{"formula": "Cs₂CdCl₂F₂", "sg": "I4/mmm", "xc": "SevenNet-l3i5 (machine-learned potential)", "remark": "doubtful: the cell and its end members may not have kept one structure", "mixing energy relative to Cs₂CdCl₄ and Cs₂CdF₄ in the I4/mmm structure [meV per atom]": 73.52}